Relaxed structures from a DFT study of the ligand transfer F* + CCl4 → Cl* + CFCl3, which hands Cl to a top Al atom (originally bonded to 2 O and 2 F) on amorphous Al2O3 with 7.2 F per nm²

They can include metastable forms and reference structures, such as a clean host or a free molecule. Learned potentials proposed many of the starting structures, and made any amorphous part.

A slab (Al36CCl4F8H6O53), relaxed in r2SCAN+rVV10 with the first 52 atoms held:
108
Lattice="10.3634 0 0 -0.0736 10.699 0 0 0 27.5" pbc="T T F"
H 0.559 4.656 6
H 9.607 0.713 6.199
H 5.632 10.403 6.731
O 0.467 5.129 6.829
O 9.748 10.666 6.761
H 9.216 6.821 7.071
O 5.081 10.394 7.52
H 5.85 3.325 7.611
H 1.074 0.032 7.696
O 8.667 6.339 7.703
O 9.895 2.857 7.856
O 7.309 9.059 7.923
O 7.394 1.112 8.008
O 5.21 2.731 8.013
O 2.407 3.369 8.13
Al 9.449 4.684 8.081
Al 1.776 5.05 8.104
O 2.843 6.349 8.106
Al 8.641 10.293 8.097
O 1.708 0.529 8.281
Al 1.059 2.227 8.485
Al 5.694 1.061 8.626
O 7.882 4.029 8.639
O 9.609 8.793 8.656
Al 8.473 2.212 8.85
Al 5.698 9.097 8.78
Al 8.071 7.672 8.858
O 3.776 9.044 9.201
Al 3.864 3.176 9.336
O 0.419 4.942 9.326
O 9.387 0.712 9.424
Al 3.141 7.388 9.432
O 4.031 1.361 9.509
O 6.329 7.542 9.528
Al 2.936 10.63 9.5
O 5.972 10.427 9.972
Al 6.879 4.149 10.114
O 0.801 2.328 10.245
O 5.134 4.168 10.174
Al 10.305 8.272 10.16
O 1.593 7.613 10.329
O 9.011 7.104 10.36
O 7.605 2.534 10.503
O 2.728 4.054 10.619
Al 0.226 0.58 10.739
O 4.096 6.629 10.674
Al 0.954 4.024 10.781
O 1.936 10.629 10.955
O 7.274 5.504 11.122
Al 5.875 6.843 11.183
O 9.971 9.604 11.252
Al 4.009 4.947 11.604
Al 5.911 10.121 11.648
Al 8.885 5.895 11.693
O 10.036 4.498 11.906
Al 1.992 7.336 12.034
Al 8.097 1.858 12.08
O 9.798 1.276 12.248
O 6.336 8.453 12.197
O 2.374 5.741 12.42
O 6.958 0.584 12.542
O 5.286 5.872 12.575
O 4.438 10.58 12.574
O 0.324 7.497 12.703
Al 2.592 10.453 12.689
Al 10.049 9.177 12.932
O 2.832 8.542 13.034
O 8.039 3.178 13.236
O 3.718 3.94 13.177
O 2.32 1.517 13.27
O 8.703 5.897 13.519
O 0.949 10.205 13.552
Al 0.555 1.231 13.686
Al 9.625 4.155 13.752
Al 5.531 0.528 13.932
Al 7.03 8.541 13.893
O 8.765 8.611 13.921
Al 2.441 4.947 14.032
O 5.487 2.273 14.105
Al 3.639 2.438 14.095
Al 5.21 5.91 14.286
Al 10.16 6.803 14.312
O 0.691 5.231 14.384
O 0.008 2.649 14.546
Al 6.934 3.135 14.639
Al 2.874 7.919 14.706
O 3.522 6.266 14.791
O 6.499 7.114 14.758
O 6.532 10.059 14.771
F 9.497 0.283 15.029
F 3.996 0.739 14.955
O 6.239 4.705 15.046
Al 7.716 5.793 15.184
F 1.172 7.731 15.162
F 2.737 3.472 15.271
O 8.656 4.263 15.449
Al 7.911 0.125 15.742
O 7.697 1.891 15.745
F 3.671 8.933 15.725
F 9.12 6.79 15.788
Al 9.308 2.719 15.986
F 7.978 10.031 17.172
F 9.994 2.403 17.44
Cl 4.939 7.355 17.758
Cl 7.392 5.814 17.913
Cl 4.791 4.485 18.05
C 5.672 5.947 18.498
Cl 5.735 6.108 20.247

A slab (Al36CCl4F8H6O53), relaxed in r2SCAN+rVV10 with the first 52 atoms held:
108
Lattice="10.3634 0 0 -0.0736 10.699 0 0 0 27.5" pbc="T T F"
H 0.559 4.656 6
H 9.607 0.713 6.199
H 5.632 10.403 6.731
O 0.467 5.129 6.829
O 9.748 10.666 6.761
H 9.216 6.821 7.071
O 5.081 10.394 7.52
H 5.85 3.325 7.611
H 1.074 0.032 7.696
O 8.667 6.339 7.703
O 9.895 2.857 7.856
O 7.309 9.059 7.923
O 7.394 1.112 8.008
O 5.21 2.731 8.013
O 2.407 3.369 8.13
Al 9.449 4.684 8.081
Al 1.776 5.05 8.104
O 2.843 6.349 8.106
Al 8.641 10.293 8.097
O 1.708 0.529 8.281
Al 1.059 2.227 8.485
Al 5.694 1.061 8.626
O 7.882 4.029 8.639
O 9.609 8.793 8.656
Al 8.473 2.212 8.85
Al 5.698 9.097 8.78
Al 8.071 7.672 8.858
O 3.776 9.044 9.201
Al 3.864 3.176 9.336
O 0.419 4.942 9.326
O 9.387 0.712 9.424
Al 3.141 7.388 9.432
O 4.031 1.361 9.509
O 6.329 7.542 9.528
Al 2.936 10.63 9.5
O 5.972 10.427 9.972
Al 6.879 4.149 10.114
O 0.801 2.328 10.245
O 5.134 4.168 10.174
Al 10.305 8.272 10.16
O 1.593 7.613 10.329
O 9.011 7.104 10.36
O 7.605 2.534 10.503
O 2.728 4.054 10.619
Al 0.226 0.58 10.739
O 4.096 6.629 10.674
Al 0.954 4.024 10.781
O 1.936 10.629 10.955
O 7.274 5.504 11.122
Al 5.875 6.843 11.183
O 9.971 9.604 11.252
Al 4.009 4.947 11.604
Al 5.91 10.122 11.647
Al 8.885 5.895 11.694
O 10.037 4.5 11.907
Al 1.993 7.338 12.037
Al 8.097 1.858 12.079
O 9.797 1.276 12.247
O 6.332 8.453 12.195
O 2.376 5.743 12.423
O 6.957 0.584 12.543
O 5.286 5.871 12.574
O 4.436 10.579 12.571
O 0.325 7.498 12.708
Al 2.59 10.452 12.689
Al 10.048 9.178 12.932
O 2.835 8.541 13.04
O 8.04 3.18 13.236
O 3.719 3.937 13.173
O 2.316 1.517 13.268
O 8.708 5.897 13.522
O 0.95 10.204 13.55
Al 0.55 1.229 13.687
Al 9.626 4.157 13.752
Al 5.525 0.523 13.933
Al 7.026 8.541 13.89
O 8.757 8.627 13.916
Al 2.444 4.943 14.032
O 5.481 2.267 14.106
Al 3.635 2.435 14.093
Al 5.215 5.904 14.285
Al 10.17 6.799 14.318
O 0.695 5.229 14.386
O 0.008 2.653 14.544
Al 6.928 3.13 14.631
Al 2.886 7.912 14.711
O 3.529 6.257 14.796
O 6.502 7.111 14.753
O 6.527 10.058 14.772
F 9.505 0.293 15.009
F 3.988 0.727 14.95
O 6.242 4.7 15.042
Al 7.72 5.797 15.188
F 1.183 7.729 15.167
F 2.731 3.47 15.264
O 8.658 4.268 15.462
Al 7.918 0.128 15.722
O 7.699 1.892 15.734
F 3.711 8.901 15.733
F 9.119 6.806 15.783
Al 9.31 2.719 15.984
F 8.013 10.048 17.157
F 9.983 2.387 17.44
Cl 5.428 7.798 17.762
Cl 7.29 5.551 17.883
C 6.487 6.903 18.834
Cl 7.74 7.928 19.491
Cl 5.562 6.132 20.121

A slab (Al36CCl4F8H6O53), relaxed in r2SCAN+rVV10 with the first 52 atoms held:
108
Lattice="10.3634 0 0 -0.0736 10.699 0 0 0 27.5" pbc="T T F"
H 0.559 4.656 6
H 9.607 0.713 6.199
H 5.632 10.403 6.731
O 0.467 5.129 6.829
O 9.748 10.666 6.761
H 9.216 6.821 7.071
O 5.081 10.394 7.52
H 5.85 3.325 7.611
H 1.074 0.032 7.696
O 8.667 6.339 7.703
O 9.895 2.857 7.856
O 7.309 9.059 7.923
O 7.394 1.112 8.008
O 5.21 2.731 8.013
O 2.407 3.369 8.13
Al 9.449 4.684 8.081
Al 1.776 5.05 8.104
O 2.843 6.349 8.106
Al 8.641 10.293 8.097
O 1.708 0.529 8.281
Al 1.059 2.227 8.485
Al 5.694 1.061 8.626
O 7.882 4.029 8.639
O 9.609 8.793 8.656
Al 8.473 2.212 8.85
Al 5.698 9.097 8.78
Al 8.071 7.672 8.858
O 3.776 9.044 9.201
Al 3.864 3.176 9.336
O 0.419 4.942 9.326
O 9.387 0.712 9.424
Al 3.141 7.388 9.432
O 4.031 1.361 9.509
O 6.329 7.542 9.528
Al 2.936 10.63 9.5
O 5.972 10.427 9.972
Al 6.879 4.149 10.114
O 0.801 2.328 10.245
O 5.134 4.168 10.174
Al 10.305 8.272 10.16
O 1.593 7.613 10.329
O 9.011 7.104 10.36
O 7.605 2.534 10.503
O 2.728 4.054 10.619
Al 0.226 0.58 10.739
O 4.096 6.629 10.674
Al 0.954 4.024 10.781
O 1.936 10.629 10.955
O 7.274 5.504 11.122
Al 5.875 6.843 11.183
O 9.971 9.604 11.252
Al 4.009 4.947 11.604
Al 5.911 10.122 11.647
Al 8.89 5.89 11.678
O 10.032 4.491 11.904
Al 1.993 7.337 12.04
Al 8.09 1.863 12.085
O 9.791 1.282 12.241
O 6.341 8.454 12.195
O 2.367 5.736 12.419
O 6.949 0.589 12.546
O 5.286 5.873 12.576
O 4.434 10.578 12.562
O 0.324 7.496 12.703
Al 2.589 10.461 12.691
Al 10.051 9.176 12.932
O 2.832 8.538 13.048
O 8.022 3.179 13.248
O 3.726 3.948 13.188
O 2.298 1.532 13.258
O 8.697 5.894 13.499
O 0.953 10.204 13.546
Al 0.532 1.227 13.689
Al 9.623 4.15 13.748
Al 5.519 0.519 13.933
Al 7.03 8.535 13.891
O 8.772 8.577 13.921
Al 2.423 4.947 14.033
O 5.473 2.26 14.139
Al 3.622 2.437 14.097
Al 5.185 5.902 14.285
Al 10.14 6.824 14.321
O 0.67 5.244 14.384
O 0.002 2.658 14.552
Al 6.922 3.122 14.668
Al 2.868 7.922 14.725
O 3.505 6.26 14.801
O 6.484 7.108 14.751
O 6.533 10.052 14.764
F 9.474 0.29 14.904
F 3.953 0.703 14.91
O 6.228 4.71 15.055
Al 7.712 5.784 15.087
F 1.157 7.741 15.173
F 2.7 3.474 15.257
O 8.629 4.268 15.456
Al 7.927 0.116 15.716
O 7.72 1.878 15.748
F 3.704 8.897 15.748
F 9.059 6.77 15.79
Al 9.309 2.738 15.999
F 8.156 9.951 17.077
F 10.014 2.4 17.439
Cl 5.122 3.161 17.64
Cl 5.174 0.27 17.763
C 5.514 1.751 18.674
Cl 7.22 1.816 19.115
Cl 4.506 1.8 20.12

A slab (Al36CCl4F8H6O53), relaxed in r2SCAN+rVV10 with the first 52 atoms held:
108
Lattice="10.3634 0 0 -0.0736 10.699 0 0 0 27.5" pbc="T T F"
H 0.559 4.656 6
H 9.607 0.713 6.199
H 5.632 10.403 6.731
O 0.467 5.129 6.829
O 9.748 10.666 6.761
H 9.216 6.821 7.071
O 5.081 10.394 7.52
H 5.85 3.325 7.611
H 1.074 0.032 7.696
O 8.667 6.339 7.703
O 9.895 2.857 7.856
O 7.309 9.059 7.923
O 7.394 1.112 8.008
O 5.21 2.731 8.013
O 2.407 3.369 8.13
Al 9.449 4.684 8.081
Al 1.776 5.05 8.104
O 2.843 6.349 8.106
Al 8.641 10.293 8.097
O 1.708 0.529 8.281
Al 1.059 2.227 8.485
Al 5.694 1.061 8.626
O 7.882 4.029 8.639
O 9.609 8.793 8.656
Al 8.473 2.212 8.85
Al 5.698 9.097 8.78
Al 8.071 7.672 8.858
O 3.776 9.044 9.201
Al 3.864 3.176 9.336
O 0.419 4.942 9.326
O 9.387 0.712 9.424
Al 3.141 7.388 9.432
O 4.031 1.361 9.509
O 6.329 7.542 9.528
Al 2.936 10.63 9.5
O 5.972 10.427 9.972
Al 6.879 4.149 10.114
O 0.801 2.328 10.245
O 5.134 4.168 10.174
Al 10.305 8.272 10.16
O 1.593 7.613 10.329
O 9.011 7.104 10.36
O 7.605 2.534 10.503
O 2.728 4.054 10.619
Al 0.226 0.58 10.739
O 4.096 6.629 10.674
Al 0.954 4.024 10.781
O 1.936 10.629 10.955
O 7.274 5.504 11.122
Al 5.875 6.843 11.183
O 9.971 9.604 11.252
Al 4.009 4.947 11.604
Al 5.91 10.121 11.648
Al 8.885 5.895 11.693
O 10.036 4.499 11.906
Al 1.992 7.336 12.034
Al 8.097 1.858 12.08
O 9.798 1.276 12.248
O 6.336 8.453 12.197
O 2.374 5.741 12.42
O 6.958 0.584 12.542
O 5.286 5.872 12.575
O 4.438 10.58 12.574
O 0.324 7.497 12.703
Al 2.592 10.453 12.689
Al 10.049 9.177 12.932
O 2.832 8.542 13.034
O 8.039 3.178 13.236
O 3.718 3.94 13.177
O 2.32 1.518 13.27
O 8.704 5.897 13.519
O 0.949 10.206 13.552
Al 0.555 1.231 13.686
Al 9.625 4.155 13.752
Al 5.531 0.528 13.932
Al 7.03 8.541 13.893
O 8.765 8.611 13.921
Al 2.441 4.946 14.032
O 5.487 2.273 14.105
Al 3.639 2.438 14.095
Al 5.21 5.91 14.286
Al 10.161 6.803 14.312
O 0.691 5.231 14.384
O 0.008 2.649 14.546
Al 6.934 3.135 14.639
Al 2.874 7.919 14.706
O 3.522 6.266 14.791
O 6.499 7.114 14.758
O 6.532 10.06 14.771
F 9.497 0.283 15.029
F 3.996 0.739 14.955
O 6.239 4.705 15.047
Al 7.716 5.793 15.184
F 1.172 7.731 15.162
F 2.737 3.472 15.27
O 8.656 4.263 15.449
Al 7.911 0.125 15.742
O 7.697 1.891 15.745
F 3.671 8.933 15.725
F 9.12 6.79 15.788
Al 9.308 2.719 15.986
F 7.977 10.031 17.172
F 9.995 2.403 17.44
Cl 4.938 7.351 17.758
Cl 7.394 5.814 17.912
Cl 4.795 4.48 18.052
C 5.673 5.944 18.498
Cl 5.737 6.107 20.247

A slab (Al36CCl4F8H6O53), relaxed in r2SCAN+rVV10 with the first 52 atoms held:
108
Lattice="10.3634 0 0 -0.0736 10.699 0 0 0 27.5" pbc="T T F"
H 0.559 4.656 6
H 9.607 0.713 6.199
H 5.632 10.403 6.731
O 0.467 5.129 6.829
O 9.748 10.666 6.761
H 9.216 6.821 7.071
O 5.081 10.394 7.52
H 5.85 3.325 7.611
H 1.074 0.032 7.696
O 8.667 6.339 7.703
O 9.895 2.857 7.856
O 7.309 9.059 7.923
O 7.394 1.112 8.008
O 5.21 2.731 8.013
O 2.407 3.369 8.13
Al 9.449 4.684 8.081
Al 1.776 5.05 8.104
O 2.843 6.349 8.106
Al 8.641 10.293 8.097
O 1.708 0.529 8.281
Al 1.059 2.227 8.485
Al 5.694 1.061 8.626
O 7.882 4.029 8.639
O 9.609 8.793 8.656
Al 8.473 2.212 8.85
Al 5.698 9.097 8.78
Al 8.071 7.672 8.858
O 3.776 9.044 9.201
Al 3.864 3.176 9.336
O 0.419 4.942 9.326
O 9.387 0.712 9.424
Al 3.141 7.388 9.432
O 4.031 1.361 9.509
O 6.329 7.542 9.528
Al 2.936 10.63 9.5
O 5.972 10.427 9.972
Al 6.879 4.149 10.114
O 0.801 2.328 10.245
O 5.134 4.168 10.174
Al 10.305 8.272 10.16
O 1.593 7.613 10.329
O 9.011 7.104 10.36
O 7.605 2.534 10.503
O 2.728 4.054 10.619
Al 0.226 0.58 10.739
O 4.096 6.629 10.674
Al 0.954 4.024 10.781
O 1.936 10.629 10.955
O 7.274 5.504 11.122
Al 5.875 6.843 11.183
O 9.971 9.604 11.252
Al 4.009 4.947 11.604
Al 5.91 10.122 11.648
Al 8.885 5.895 11.694
O 10.037 4.499 11.906
Al 1.993 7.338 12.037
Al 8.097 1.858 12.08
O 9.797 1.276 12.247
O 6.331 8.453 12.196
O 2.376 5.743 12.423
O 6.956 0.584 12.544
O 5.286 5.871 12.574
O 4.435 10.579 12.571
O 0.325 7.499 12.708
Al 2.59 10.452 12.689
Al 10.047 9.178 12.932
O 2.835 8.541 13.039
O 8.04 3.18 13.236
O 3.72 3.937 13.174
O 2.316 1.518 13.267
O 8.708 5.896 13.522
O 0.949 10.204 13.551
Al 0.551 1.23 13.687
Al 9.626 4.157 13.752
Al 5.523 0.522 13.934
Al 7.025 8.54 13.89
O 8.756 8.628 13.915
Al 2.444 4.943 14.032
O 5.48 2.267 14.105
Al 3.634 2.435 14.092
Al 5.215 5.904 14.285
Al 10.171 6.798 14.318
O 0.695 5.228 14.385
O 0.007 2.653 14.544
Al 6.926 3.129 14.631
Al 2.886 7.912 14.709
O 3.53 6.257 14.796
O 6.502 7.11 14.753
O 6.526 10.057 14.773
F 3.987 0.727 14.95
F 9.503 0.292 15.014
O 6.242 4.699 15.041
Al 7.721 5.796 15.187
F 1.183 7.728 15.167
F 2.731 3.469 15.263
O 8.659 4.269 15.463
Al 7.915 0.127 15.725
O 7.697 1.892 15.734
F 3.711 8.903 15.73
F 9.12 6.806 15.782
Al 9.308 2.718 15.984
F 8.006 10.049 17.16
F 9.982 2.385 17.44
Cl 5.413 7.784 17.758
Cl 7.297 5.555 17.888
C 6.468 6.894 18.837
Cl 7.703 7.928 19.513
Cl 5.537 6.107 20.11

A slab (Al36CCl4F8H6O53), relaxed in r2SCAN+rVV10 with the first 52 atoms held:
108
Lattice="10.3634 0 0 -0.0736 10.699 0 0 0 27.5" pbc="T T F"
H 0.559 4.656 6
H 9.607 0.713 6.199
H 5.632 10.403 6.731
O 0.467 5.129 6.829
O 9.748 10.666 6.761
H 9.216 6.821 7.071
O 5.081 10.394 7.52
H 5.85 3.325 7.611
H 1.074 0.032 7.696
O 8.667 6.339 7.703
O 9.895 2.857 7.856
O 7.309 9.059 7.923
O 7.394 1.112 8.008
O 5.21 2.731 8.013
O 2.407 3.369 8.13
Al 9.449 4.684 8.081
Al 1.776 5.05 8.104
O 2.843 6.349 8.106
Al 8.641 10.293 8.097
O 1.708 0.529 8.281
Al 1.059 2.227 8.485
Al 5.694 1.061 8.626
O 7.882 4.029 8.639
O 9.609 8.793 8.656
Al 8.473 2.212 8.85
Al 5.698 9.097 8.78
Al 8.071 7.672 8.858
O 3.776 9.044 9.201
Al 3.864 3.176 9.336
O 0.419 4.942 9.326
O 9.387 0.712 9.424
Al 3.141 7.388 9.432
O 4.031 1.361 9.509
O 6.329 7.542 9.528
Al 2.936 10.63 9.5
O 5.972 10.427 9.972
Al 6.879 4.149 10.114
O 0.801 2.328 10.245
O 5.134 4.168 10.174
Al 10.305 8.272 10.16
O 1.593 7.613 10.329
O 9.011 7.104 10.36
O 7.605 2.534 10.503
O 2.728 4.054 10.619
Al 0.226 0.58 10.739
O 4.096 6.629 10.674
Al 0.954 4.024 10.781
O 1.936 10.629 10.955
O 7.274 5.504 11.122
Al 5.875 6.843 11.183
O 9.971 9.604 11.252
Al 4.009 4.947 11.604
Al 5.91 10.122 11.647
Al 8.89 5.89 11.678
O 10.032 4.491 11.904
Al 1.993 7.337 12.04
Al 8.09 1.863 12.085
O 9.791 1.282 12.241
O 6.341 8.454 12.195
O 2.367 5.736 12.419
O 6.949 0.589 12.545
O 5.286 5.873 12.576
O 4.434 10.578 12.562
O 0.324 7.496 12.703
Al 2.589 10.461 12.691
Al 10.051 9.176 12.932
O 2.832 8.538 13.048
O 8.022 3.179 13.248
O 3.726 3.948 13.188
O 2.298 1.532 13.258
O 8.697 5.894 13.499
O 0.954 10.204 13.546
Al 0.532 1.227 13.69
Al 9.623 4.15 13.748
Al 5.519 0.52 13.933
Al 7.029 8.535 13.891
O 8.772 8.578 13.921
Al 2.423 4.947 14.033
O 5.473 2.261 14.138
Al 3.622 2.437 14.097
Al 5.185 5.901 14.285
Al 10.14 6.824 14.321
O 0.67 5.244 14.384
O 0.002 2.658 14.551
Al 6.922 3.122 14.668
Al 2.868 7.922 14.725
O 3.505 6.26 14.801
O 6.484 7.108 14.751
O 6.533 10.052 14.763
F 9.475 0.29 14.904
F 3.953 0.704 14.91
O 6.228 4.71 15.056
Al 7.712 5.784 15.087
F 1.157 7.74 15.173
F 2.701 3.474 15.257
O 8.629 4.268 15.456
Al 7.927 0.116 15.716
O 7.72 1.878 15.748
F 3.704 8.897 15.748
F 9.059 6.77 15.79
Al 9.308 2.738 15.998
F 8.155 9.95 17.077
F 10.014 2.4 17.439
Cl 5.119 3.158 17.641
Cl 5.17 0.267 17.762
C 5.511 1.746 18.673
Cl 7.217 1.811 19.115
Cl 4.503 1.795 20.12
